ordered AgTa0.5Nb0.5O3 (P4/mmm, No. 123) was studied in r2SCAN shifted to the HSE06 gap, where its direct-transition absorption onset at α = 1 × 10⁴ cm⁻¹ equals 3.09 eV, its computed offset of the absorption onset above the band gap equals 0.31 eV, its direct-transition absorption onset at α = 10 × 10⁴ cm⁻¹ equals 3.59 eV, its α_direct at λ = 589 nm equals 0.00 per μm and its photovoltaic efficiency limit of a 0.5 μm film from direct optical transitions equals 3.1 %.